| formula | space group | functional | remark | result |
|---|---|---|---|---|
| BaCdAl2Si | Imm2 | LDA | doubtful: it includes the strain energy of another functional's geometry | formation enthalpy -0.29 eV/atom |
| SrNiCuAl | R3m | PBEsol+DMFT | - | largest long-lived d-shell local moment in the paramagnetic state 0.038 Bohr magnetons; maximum short-time (τ = 0) d-shell moment 0.922 Bohr magnetons; quasiparticle mass renormalization 1.104 |
| LiZrBi | P4/nmm | MACE-MPA-0 (machine-learned potential) | - | cell volume per atom 24.5 Å3/atom |
| In₂Ga₅P₇ | R3m | HSE06 | - | calculated minimum direct energy gap 1.844 eV |